According to ωB97X-D3(BJ), gaseous OsO2⁻ (doublet, anion of: osmium dioxide) has a center-to-ligand Os-O separation of 1.719 Å and an O-Os-O bond angle of 152 deg. According to HSE06 ΔSCF on r2SCAN+rVV10 geometries, an N atom (bonded to 2 C, and to Hf of the surface) of intact adsorbed imidazole on a-HfO2 functionalized with OH at 6.7 groups/nm² (adsorbate coverage of 0.84 per nm²) (remark: not checked against measurements; one small patch, and a learned potential made the glass) has a core-level N 1s binding-energy shift (relative to N bonded to 2 C in gaseous imidazole) of -0.29 eV. At the r2SCAN on r2SCAN+rVV10 geometries level, an O atom (in C6H15O3Si; bonded to C and Si) of reacted Si(OEt)4 (split into C6H15O3Si (on Al and Ru) and C2H5O (on Al and Ru)) on clean RuAl(110) slab (adsorbate coverage of 1.00 per nm²) (remark: other products may be lower; the hole is probably overscreened in this small cell) shows a final-state partial charge on O from Bader analysis, including the charge of the core hole of -0.80 e and an adsorbate's uptake of Bader electrons in response to core ionisation (overstates the charge transfer) of 0.69. According to DFT-PBEsol, the band of the Si-H stretch of SiH bonded to three Si (the higher in wavenumber of 2 such; 2 modes per cell) at the reacting site after the step Si-H* + Hf(NEtMe)4 → Si-Hf(NEtMe)3* + HNEtMe on H-passivated Si(111) surface with one H bonded to each top-layer Si (computational cell 1.2 nm² in area) (remark: not checked against measurements; the product may have lower forms; rough, from few k-points) has an IR intensity per cell summed over both in-plane directions of 0.7 km/mol. At the r2SCAN ΔSCF level, a Zn atom (neighbours O at 1.89 and 1.97 Å; H at 1.59 Å; nearest metal Ga at 3.01 Å; 1.59 Å from the defect) at interstitial H (charge -1; as H on metal; nearest metals Zn at 1.6 Å, In at 2.3 Å, In at 2.6 Å, Ga at 3.4 Å and In at 3.6 Å) in a-In–Ga–Zn–O with cation ratio In:Ga:Zn = 2:2:1 (remark: not checked against measurements; a learned potential made the glass; usually not the lowest form at this charge; without the cell's charged background, about 0.2 eV higher per unit of positive charge) shows a ΔBE(Zn 2p) relative to the Zn mean in the defect-free film of 0.72 eV. According to PBEsol (partly with r2SCAN force constants) + T-matrix and Boltzmann transport, the O_i defect in gallium(III) nitride (q = +1, S = 1/2, n_def = 1 × 10²⁰ cm⁻³, T = 300 K, RTA solution, no scattering by free electrons or holes) (remark: the same calculation in r2SCAN missed its lab check on dopants that give free carriers; the defect's scattering is probably a little low; leaves out scattering by the defect's spin or reorientation; from a small supercell, whose images affect the defect strongly) has a cut-off frequency below which phonon modes account for 50% of the lattice heat conduction of 2.0 THz and a phonon MFP at 50% thermal conductivity accumulation of 800 nm. At the r2SCAN-D4//ωB97X-D3(BJ) level, the gas-phase dissociative electron attachment e⁻ + GaCl2(NEtMe) → GaCl(NEtMe)⁻ + Cl (remark: not checked against measurements) shows a 0 K thermochemical threshold energy of 2.03 eV. At the HSE06-D3(BJ)//r2SCAN+rVV10 level, the etch step (*Ge)2(*SiF)GeF + F(g) → (*Ge)2GeF2 + *SiF• (F• breaking the Ge-Si dimer bond, from the Ge side) on Si0.5Ge0.5(100)-(2×1), with one F on each dimer atom (1.22 nm² cell) (remark: this method missed its lab check on barriers; a barrierless path may exist; its electronic state is in doubt; one random arrangement of the alloy; semilocal DFT tends to lower or remove radicals' barriers) shows an activation barrier from the start of the path of 0.22 eV, an energy of the TS referenced to the separated reactants of -2.45 eV and an energy barrier for the back reaction of 0.58 eV. At the ωB97M-V//ωB97X-D3(BJ) level, the gas-phase dissociation Zn(allyl)Cl → ZnCl + allyl (remark: not checked against measurements) shows a ΔE_diss(0 K) of 2.49 eV. At the ωB97M-V//ωB97X-D3(BJ) level, gaseous Cr (name: chromium atom) (remark: not checked against measurements) shows an adiabatic ionization potential of 6.77 eV. At the r2SCAN-D4//ωB97X-D3(BJ) level, gaseous (SiMe2OMe)2O (name: 1,3-dimethoxytetramethyldisiloxane) (remark: this method's mean absolute error is over its lab check's limit) shows a VIE of 8.89 eV. At the r2SCAN+rVV10 level, a shorted capacitor of wurtzite AlN (0001) between Ta-ended TaC(111) electrodes (8 cation planes thick, rock-salt TaC strained to fit the film, abrupt single-domain model, planes counted from the interface that the polarization points away from) (remark: not checked against measurements) shows an avg. cation Bader charge, cation plane no. 1 of 2.40 e, an avg. cation Bader charge, cation plane no. 2 of 2.40 e, an avg. cation Bader charge, cation plane no. 3 of 2.40 e, an avg. cation Bader charge, cation plane no. 4 of 2.40 e, an avg. cation Bader charge, cation plane no. 5 of 2.40 e and an avg. cation Bader charge, cation plane no. 6 of 2.40 e.